Calculated properties

According to DFT-LDA, trigonal GeSi11 [No. 156] has an orientationally averaged effective hole mass (harmonic average) of 0.217 m_0.
According to DFT-LDA, Ga8Se5S3 [Cm] has an orientationally averaged effective hole mass (harmonic average) of 0.298 m_0.
According to revPBE, orthorhombic Cd2Zn3Se4Te [No. 44] (-1.5% biaxial strain in the (001) plane) (remark: doubtful) has an orientationally averaged effective hole mass (harmonic average) of 0.603 m_0.
According to rev-vdW-DF2, monoclinic Sc6Se2Te7 [No. 12] has an orientationally averaged effective hole mass (harmonic average) of 0.255 m_0.
At the DFT-LDA level, h-BN [P63/mmc] (+3.6% shear strain between [1-100] and [11-20]) (remark: doubtful) shows an orientationally averaged effective hole mass (harmonic average) of 0.969 m_0.
At the DFT (PBEsol) level, orthorhombic Zr3GeO8 [No. 25] (remark: doubtful) shows an orientationally averaged effective hole mass (harmonic average) of 2.158 m_0.
According to DFT (PBE), rhombohedral ScInAl2O6 [No. 146] (-3% uniaxial strain along [0001]) has an orientationally averaged effective hole mass (harmonic average) of 0.943 m_0, a ΔE vs. the undeformed cell of 6.549 meV atom⁻¹ and a σ_uniaxial (tensile > 0) of -6.417 GPa.
According to DFT (PBE), tetragonal barium titanate (-1.2% biaxial strain in the (110) plane) (remark: doubtful) has an orientationally averaged effective hole mass (harmonic average) of 1.252 m_0.
According to r2SCAN meta-GGA, orthorhombic MgCd3Te4 [No. 38] has an orientationally averaged effective hole mass (harmonic average) of 0.263 m_0.
At the DFT (PBE) level, orthorhombic K5Sr2P3 [No. 69] shows an orientationally averaged effective hole mass (harmonic average) of 0.630 m_0.
At the PW91 level, a sheet of W2SSe3 (+2% uniaxial strain in its plane, at right angles to a shortest lattice vector) shows an orientationally averaged effective hole mass (harmonic average) of 0.424 m_0.
At the DFT (PBEsol) level, orthorhombic SnSiO4 [No. 65] (+1% biaxial strain in the (010) plane) shows an orientationally averaged effective hole mass (harmonic average) of 1.345 m_0.
At the WC level, KYF4 [R-3m] (remark: doubtful) shows an orientationally averaged effective hole mass (harmonic average) of 4.333 m_0.
According to DFT (PBEsol), tetragonal Ti2N2O [No. 139] (remark: doubtful) has an orientationally averaged effective hole mass (harmonic average) of 0.509 m_0.
At the DFT-LDA level, orthorhombic BaPbZr2O6 [No. 25] (remark: doubtful) shows an orientationally averaged effective hole mass (harmonic average) of 1.633 m_0.
At the GFN1-xTB (tight binding) level, tetragonal SnSi4C5 [No. 119] (+1.5% biaxial strain in the (100) plane) shows an orientationally averaged effective hole mass (harmonic average) of 0.807 m_0, a ΔE vs. the undeformed cell of 7.005 meV atom⁻¹ and a mean in-plane stress (negative in compression) of 6.314 GPa.